Simulation summary

According to r2SCAN with half a core hole, an O atom (neighbours Ga at 1.90 Å (which has 4 O), Ga at 1.94 Å (5 O), Zn at 1.99 Å (4 O), In at 2.24 Å (6 O)) in low-density a-InGaZnO$_{4}$ model with ρ = 5.53 g·cm⁻³ (pristine, quenched model 1, 1 eV broadening, energies calibrated against the measured ZnO peak) (remark: such values missed their lab check; a learned potential made the glass) has a photon energy at which the O K-edge absorption cross section first reaches 0.25 Mb of 532.55 eV, a normalized first moment of the O K-edge XAS spectrum over 528–548 eV of 539.25 eV, a photon energy of the 1st of 2 absorption maxima at the oxygen K edge of 533.9 eV and an energy of the 2nd of 2 maxima in the oxygen K-edge X-ray absorption spectrum of 537.8 eV.